Calculations on the zinc interstitial in sinoite (disilicon dinitride oxide) with DD-RSH-CAM (remark: a lower state may be missing; a charge may not be stable; a further charge may be stable; the carriers may be the host's own; this method missed its lab check) yield a lowest stable charge of -4 e. With r2SCAN+rVV10, we obtain for the reaction N-H* + HfCp2Cl2 → N-Hf(C5H5)Cl2* + CpH (HfCp2Cl2 = dichlorobis(cyclopentadienyl)hafnium) on amorphous Si3N4 with surface densities of 4.3 NH2 and 4.3 NH per nm² (1.16 nm² cell) (remark: one patch of a glass that a learned potential made; the slab has a lower form) a H-C distance at the transition state (a bond that the reaction forms) of 1.30 Å, a Hf-N distance at the transition state (a bond that the reaction forms) of 2.18 Å, a N-H distance at the transition state (a bond that the reaction breaks) of 1.47 Å and a lower bound on the transition state's imaginary frequency of 879 cm-1.